Computed values

three-step thermal ALD of NiSi2 with Ni(CH2CHCH2)2, SiCl4 and H2 pulses, in that order, on Si-terminated NiSi2(111), doses: 10 Pa for 2 s then 100 Pa for 10 s then 100 Pa for 10 s, with 5 s purges
functional: a mean-field microkinetic model on r²SCAN+rVV10//rev-vdW-DF2 (worse than guessing on published processes)
remark: this model missed its lab check; growth from the precursor alone may be false; the model has no sink for the precursor's carbon, so any that stays limits growth; saturation is unsure, as dense layers rebuild the surface; no growth of NiSi2, with solid C favoured; that may be false, as this functional puts deposition too far uphill
net Ni growth per cycle (100 °C): 0.00 atoms/nm²
net Si growth per cycle (100 °C): 0.00 atoms/nm²

[Ru(C5H8NO2)(H2O)4]²⁺(aq), octahedral, doublet, ligand bound by 1 amine N and 1 carboxyl O; ligand, in any protonation state: L-prolinate
functional: ωB97M-V/SMD//B3LYP-D4 with 12 explicit outer waters
total intrinsic atomic orbital charge on the outer waters: 0.59 e